Calculated properties

Li2MgSnSe4 (I-42m, tetragonal) was studied in r²SCAN+rVV10, where its lowest exciton binding energy including phonon screening equals 0.0637 eV, its radius of the lowest-energy exciton including ionic screening equals 15.7 Å, its ionic-screening reduction in Eb relative to its value with electronic screening only (lowest exciton, direct or indirect) equals 38 % and its energy below which phonons contribute 90% of the ionic screening equals 48 meV.